First-principles data

Task: estimate the r2SCAN result for Nb3Al2Mo4 (P-3m1, #164).
Answer: bulk modulus 191 GPa